Calculated properties

Q: What does r2SCAN give for TlTi2(PO4)3 (R-3c) (at 300 K)?
A: The four phonon percent of heat carrying phonons scattering is 7 and the tunnelling percent of conductivity is 34.

Q: What does r2SCAN + spin-orbit coupling give for HfFePt2 (P4/mmm)?
A: The orbital moments (spins along c, Hf) is -0.028 μB, the orbital moments (spins along c, Pt) is 0.017 μB, the orbital moments (spins along a, Hf) is -0.030 μB and the orbital moments (spins along a, Fe) is 0.047 μB.

Task: estimate the r2SCAN shifted to the HSE06 gap result for Ba2CoN2 (I4/mmm).
Answer: refractive index at long wavelengths 2.52, electronic permittivity 6.36, refractive index at 589 nm 2.97, birefringence at long wavelengths 0.264, birefringence at 589 nm 0.360 and onset of direct absorption at 1 per μm 2.15 eV

Q: What does r2SCAN give for La3Ni2Pt2Ge4 (Immm)?
A: The field gradient Vzz (Pt) is 42.2 ×10²¹ V/m² and the field gradient's asymmetry (Pt) is 0.32.

Q: What does r2SCAN with HSE06 band edges give for As on P's site in MnP4 (Cc) (site 4a at 0.2 0.25 0.44)?
A: The transition level above valence band (-1/-2) is 1.44 eV and the transition level below conduction band (-1/-2) is 0.28 eV.

Task: estimate the r2SCAN result for Cs2OsF6 (cesium hexafluoroosmate(IV)) (P-3m1).
Answer: field gradient Vzz (Os) 39.4 ×10²¹ V/m² and field gradient's asymmetry (Os) 0.33

Task: estimate the r2SCAN with HSE06 band edges result for C on Dy's site in Dy2O3 (Ia-3) (site 24d at 0.28 0 0.25) (remark: further charges may be stable; 4f levels left out).
Answer: transition level above valence band (+1/-1) 3.54 eV, transition level below conduction band (+1/-1) 1.94 eV, transition level above valence band (-1/-3) 5.02 eV and transition level below conduction band (-1/-3) 0.46 eV

Q: What does r2SCAN give for Ca4Al6O12S (I-43m) (at 300 K)?
A: The four phonon percent of heat carrying phonons scattering is 16 and the tunnelling percent of conductivity is 11.

Task: estimate the r2SCAN+rVV10 result for Na2MgPaTe4 (P2/m).
Answer: mean Bader basin volume (Na) 10.1 Å³, mean Bader basin volume (Mg) 7.1 Å³, mean Bader basin volume (Pa) 23.1 Å³ and mean Bader basin volume (Te) 48.7 Å³

Task: estimate the r2SCAN + spin-orbit coupling result for Ta2FeB2 (Immm).
Answer: orbital moments (spins along b, Ta) 0.002 μB, orbital moments (spins along b, B) 0.000 μB, orbital moments (spins along a, Ta) 0.009 μB and orbital moments (spins along a, B) -0.003 μB

Q: What does r2SCAN with HSE06 band edges give for Ni_{W} in Ca3WO6 (tricalcium tungstate) (R-3) (site 3a at 0 0 0, in the growth that favours it most)?
A: The formation energy with Fermi level in mid gap is 2.13 eV.

Task: estimate the r2SCAN with hybrid band edges result for the GaN–amorphous Ti0.8Ga0.2O1.63N0.18 interface (remark: a learned potential made the glass; this method missed its lab check).
Answer: hole barrier 0.509 eV

Q: What does r2SCAN + spin-orbit coupling give for ZrCuSiAs (P4/nmm) (remark: The undoped crystal's own electrons and holes change the coefficient by 10 μV/K or more up to 10²¹ per cm³ at 300 K, up to 10²¹ at 600 K and up to 10²¹ at 900 K, and the second set's often at heavier doping and lower temperature too. Those values, of which some even have their sign reversed, hang on the overlap, and on giving electrons and holes the same relaxation time. r2SCAN can close a real gap. HSE06 gives these bands no gap)?
A: The undoped Seebeck coefficient with scattering by density of states (300 K) is 1 μV/K, the undoped Seebeck coefficient with scattering by density of states (600 K) is 1 μV/K and the undoped Seebeck coefficient with scattering by density of states (900 K) is 0 μV/K.

Task: estimate the r2SCAN result for V4MoS8 (P63/mmc).
Answer: rms displacement along one axis at 0 K (V) 0.038 Å, rms displacement along one axis at 0 K (Mo) 0.035 Å and rms displacement along one axis at 0 K (S) 0.046 Å

Task: estimate the r2SCAN result for the 197Au Mössbauer effect in AuHf4N3 (P63/mmc).
Answer: quadrupole splitting (Au) -5.53 mm/s, field gradient Vzz (Au) -52.1 ×10²¹ V/m² and field gradient's asymmetry (Au) 0.00

Task: estimate the r2SCAN+rVV10 with HSE06 band edges result for Sb on Al's site in GaAlSb2 (P-4m2) (remark: further charges may be stable).
Answer: zero phonon line (electron capture at charge +2) 0.72 eV, relaxation energy (electron capture at charge +2) 0.11 eV, mean phonon energy (electron capture at charge +2) 22 meV, emission peak if radiative (electron capture at charge +2) 0.61 eV and emission width at 300 K (electron capture at charge +2) 0.18 eV

Task: estimate the r2SCAN result for the amorphous SiO2–Zr3Ag interface (remark: a learned potential made the glass).
Answer: unrelaxed work of separation 1.614 J/m²

Q: What does HSE06 give for Fe on Zr's site in amorphous ZrO2 (remark: this method failed its lab check; a learned potential made the glass; the carrier often lies away from the defect)?
A: The standard deviation over sites of the transition level above valence band (-2/-3) is 0.21 eV.

Q: What does GW (G₀W₀@r2SCAN) give for Ag2ZnSnTe4 (I-4)?
A: The calculated least direct gap is 0.97 eV, the calculated band gap with spin-orbit coupling is 0.79 eV and the calculated least direct gap with spin-orbit coupling is 0.79 eV.

Q: What does r2SCAN give for the 197Au Mössbauer effect in BaAu4In2 (I4/mcm)?
A: The quadrupole splitting (Au) is -1.68 mm/s, the field gradient Vzz (Au) is -14.1 ×10²¹ V/m² and the field gradient's asymmetry (Au) is 0.88.

Q: What does r2SCAN with HSE06 band edges give for Cl_{O} in In4Sn3O12 (P1) (site 1a at 0.48 0.63 0.17, in the growth that favours it most) (remark: further charges may be stable)?
A: The formation energy with Fermi level at valence band top (charge +1) is -1.10 eV.

Task: estimate the r2SCAN+rVV10 result for BaCaHgBi2 (Cmc21).
Answer: field gradient Vzz (Hg) 13.3 ×10²¹ V/m², field gradient's asymmetry (Hg) 0.25, quadrupole coupling size (Hg) 124 MHz and highest NQR line (Hg) 62.8 MHz

Task: estimate the r2SCAN result for La2AuGa (Amm2).
Answer: field gradient Vzz (Au) 29.9 ×10²¹ V/m², field gradient's asymmetry (Au) 0.05, quadrupole coupling size (Au) 395 MHz and highest NQR line (Au) 198 MHz

Q: What does r2SCAN + spin-orbit coupling give for MnRuAl2 (P4/mmm)?
A: The orbital moments (spins along b, Mn) is 0.027 μB and the orbital moments (spins along a, Mn) is 0.020 μB.

Task: estimate the GW (G₀W₀@r2SCAN) result for Rb2PtAs2 (Cmcm).
Answer: calculated band gap 1.36 eV

Q: What does vdW-DF2 give for rocksalt lithium iodide?
A: The TO phonon at Γ is 65.7 cm⁻¹.
Experimentally, it has a zone-centre TO phonon of 141.6 cm⁻¹ (300 K).

Q: What does r2SCAN+rVV10 with HSE06 band edges give for a film of rhombohedral Sb2TeSe2(0001) on cubic SrO(100) (remark: this method missed its lab check)?
A: The valence offset (film less substrate) is 0.36 eV.

Q: What does r2SCAN give for amorphous cobalt-scandium-boron-phosphorus (55 at.% Co, 6 at.% Sc, 30 at.% B and 9 at.% P) (remark: a learned potential made the glass; the density missed its lab check)?
A: The mean coordination by solid-angle shells is 11.190 and the mean bond length by solid-angle shells is 2.371 Å.

Task: estimate the r2SCAN with HSE06 band edges result for Nb vacancy in Li8TaNb7O24 (R3) (site 9b at 0.17 0.83 0.11, in the growth that favours it most).
Answer: formation energy with Fermi level at valence band top (charge +2) 3.22 eV, formation energy with Fermi level at valence band top (charge +1) 5.00 eV, formation energy with Fermi level at valence band top (charge 0) 6.12 eV and formation energy with Fermi level at valence band top (charge -1) 8.58 eV

Q: What does r2SCAN + spin-orbit coupling give for TiCrP (P-62m)?
A: The orbital moments (spins along c, Cr) is 0.007 μB and the orbital moments (spins along a, Cr) is 0.008 μB.

Task: estimate the r2SCAN result for M-yttrium tantalate.
Answer: hole polaron mass 7.4 m_e

Q: What does r2SCAN give for CuAs2O6 (C2/m)?
A: The rms displacement along one axis at 298 K (Cu) is 0.078 Å, the rms displacement along one axis at 298 K (As) is 0.060 Å and the rms displacement along one axis at 298 K (O) is 0.072 Å.